DFT results

formula, system, theory, remark, E_surf [J/m²]
B20 nickel monosilicide(001) surface, d_slab = 9.0 Å, PBEsol, doubtful: it includes the strain energy of another functional's geometry, 1.3
thenardite (anhydrous sodium sulfate), "(001) facet, d_slab = 12.3 Å", PBEsol, -, 0.3